Calculated properties

PET-MAD corrected by r2SCAN, by classical dynamics run on rhombohedral NaBaH₃ (#167), element: H, temperature: 600, vacancies: 0 finished: activation energy for H diffusion in the perfect crystal from MD with a DFT-corrected potential = 1.44 eV